DFT results

With DFT (r2SCAN), we obtain for the La-Rh-Pt-In compound La3Rh2PtIn3 (P-62m) a mean La Bader volume of 22.2 Å³, a mean Rh Bader volume of 26.0 Å³, a mean Pt Bader volume of 25.8 Å³ and a mean In Bader volume of 22.3 Å³.